Computed values

We ran DFT (PBEsol) on the band of the bend of OH bonded to Hf and Si (the higher in wavenumber of 2 such; one mode per cell) at the reacting site before the step Hf-O-H* + SiMe3(NMe2) → Hf-O-SiMe3* + HNMe2 (earlier: HfCl4 binds at O-H and loses Cl as HCl, then H2O replaces the grafted group's Cl with OH, releasing HCl (three times)) on Q³ α-cristobalite SiO₂(101) surface (4.9 SiOH nm⁻²) (simulation cell of 1.6 nm²) (remark: such values missed their lab check in r2SCAN+rVV10) and found that its harmonic vibrational frequency is 954 cm-1.

When the reaction AlHMe2 → AlMe2* + H* (dissociative adsorption) on unpassivated W(110) surface (surface supercell of 1.13 nm²) is calculated with rev-vdW-DF2//r2SCAN+rVV10 (remark: not checked against measurements), the binding energy before reaction (negative if bound) is -2.70 eV, the energy of reaction, from isolated reactants to product is -2.74 eV and the energy of the product at the best site found, relative to the separated reactants is -2.80 eV.

We ran rev-vdW-DF2 on a freestanding GaSe monolayer with one Se atom replaced by CH (remark: such values missed their lab check) and found that its transition level ε(+/0) measured from the VBM is -0.19 eV, its transition level ε(+/0) measured down from the CBM is 2.05 eV, its (+1/0) charge transition level relative to the vacuum level is -6.20 eV, its transition level ε(0/-) measured from the VBM is 0.51 eV, its transition level ε(0/-) measured down from the CBM is 1.35 eV and its (0/-1) charge transition level relative to the vacuum level is -5.51 eV.

We ran PBE0-D3(BJ)/SMD//B3LYP-D4 on hydrolytic Si–N scission by the acid H₃O⁺(aq) in a Si(OH)₃-NHSiH₃ cluster representing silicon nitride (+1 explicit H2O, [etchant] = 1 M, associative route) (remark: this method missed its lab check; with so few waters the separated reactants lie too high, so the etchant seems too reactive) and found that its complexation free energy at 25 °C (reactant complex minus separated reactants) is 5.7 kJ mol⁻¹, its relative Gibbs energy of TS1 (Si-O formation, 25 °C, separated reactants taken as zero) is 21.0 kJ mol⁻¹, its free energy ΔG of the reaction intermediate referenced to infinitely separated reactants (adduct, 25 °C) is 14.0 kJ mol⁻¹, its free energy of the second transition state (Si–N bond breaking and hydrogen transfer) with respect to the isolated reactants at 25 °C is 25.0 kJ mol⁻¹ and its ΔG_PC relative to isolated reactants (T = 25 °C) is -50.5 kJ mol⁻¹.

When an O atom (bonded to 1 In, 1 Ga and 1 Zn; 3.42 Å from the defect) at an O vacancy with one H 2.6 Å away (charge -1; as H on metal; the missing O was bonded to 2 In and 2 Zn; the metals nearest to the vacant site are In at 1.6 Å, In at 2.0 Å, Zn at 2.2 Å, Zn at 2.3 Å and Ga at 3.4 Å) in amorphous InGaZnO₄ with a low mass density of 5.24 g cm⁻³ is calculated with HSE06 on r2SCAN geometries (remark: such values missed their lab check; a learned potential made the glass; metals trap two of the electrons, and in HSE06 such forms are almost never as stable as charge +1), the ¹⁷O quadrupole coupling constant (C_Q) is -3.69 MHz.

When S on O's site next to S on O's site in wurtzite ZnO [P63mc] (charge +1, spin 1/2, about Cs symmetry, nucleus: Zn with 3 O at 1.94 to 1.95 Å and 1 S at 2.29 Å, 2.29 Å from the atom with the most spin, mean of 2 alike) is calculated with r2SCAN on HSE06 geometries (remark: this charge is never the stable one; the isotropic part lacks core polarization), the ⁶⁷Zn isotropic hyperfine interaction A_iso is -6.66 MHz and the Zn-67 anisotropic HFCC A_dip (A∥ = A_iso + 2A_dip) is -0.81 MHz.

We ran hybrid DFT (HSE06) on Ge-site Hg in rutile GeO₂ [P4₂/mnm, tetragonal] (charge -1, spin 1/2, about D2h symmetry, nucleus: O with 2 Ge at 1.83 to 1.85 Å and 1 Hg at 2.09 Å, 2.09 Å from the atom with the most spin, mean of 4 alike) and found that its site-projected net spin of p character (PAW sphere) is 0.143 electrons.

When Al-site Li in wurtzite AlN [P6₃mc, hexagonal] (charge -1, spin 1/2, about C3v symmetry, nucleus: Al with 4 N at 1.85 to 1.91 Å, 4.92 Å from the atom with the most spin, mean of 3 alike) is calculated with hybrid DFT (HSE06) (remark: the isotropic part lacks core polarization), the smallest-magnitude principal value of the ²⁷Al hyperfine tensor is 0.47 MHz, the intermediate-magnitude principal component of A(²⁷Al) is 0.59 MHz and the ²⁷Al principal hyperfine constant A_ii (largest in magnitude) is 2.36 MHz.

We ran HSE06//r2SCAN+rVV10 on fluorinated monoclinic HfO₂(001) carrying 7.6 μ-F per nm², after 5.7 HF per nm² have adsorbed (cell area 1.05 nm²) (remark: a rebuilt layer, which a real surface needn't reach; the starting surface has a lower form) and found that its change in vacuum level on surface modification, aligned to the potential in the slab interior is -0.11 eV.

When Zr-site Ba in monoclinic ZrO₂ [P2₁/c, monoclinic] (charge -1, spin 1/2, about C1 symmetry, nucleus: Zr with 7 O at 1.99 to 2.36 Å, 2.29 Å from the atom with the most spin) is calculated with PBEsol on HSE06 geometries (remark: this charge is never the stable one; the isotropic part is numerically unsure by about 3 MHz; the isotropic part lacks core polarization), the isotropic ⁹¹Zr HFCC is 9.57 MHz.

When a single W adatom on bare NiAl(110) is calculated with rev-vdW-DF2 (remark: the same calculation in r2SCAN+rVV10 missed its lab check on metal adatoms), the E_ad, free-atom reference (negative for exothermic adsorption) is -4.803 eV.

We ran ωB97X-D3(BJ) on gaseous Cr(CO)4(OH2) (name: aquatetracarbonylchromium) and found that its Hirshfeld charge on Cr is 0.27 e, its minimum Hirshfeld charge on a single CO ligand is -0.15 e, its most positive carbonyl ligand charge (Hirshfeld) is -0.10 e and its Hirshfeld group charge of the coordinated H₂O is 0.24 e.